Computed values

crystal, space group, functional, volume [Å³/atom]
Pd2Au5Zn5, C2/m, DFT-r2SCAN, 16.0
Ti2Si, P6_3/mmc, DFT-r2SCAN, 15.0
FePd3Cu2, P4/mmm, DFT-r2SCAN, 13.4
C8H14N2O2, P-1, r2SCAN+rVV10, 7.9
Y5Cu2Te, I4/mcm, DFT-r2SCAN, 25.4
LaScNi17, R3m, DFT-r2SCAN, 12.3
LiThPt, P4/nmm, DFT-r2SCAN, 21.9
Na3Pm2AcSe6, C2/m, r2SCAN+rVV10, 27.7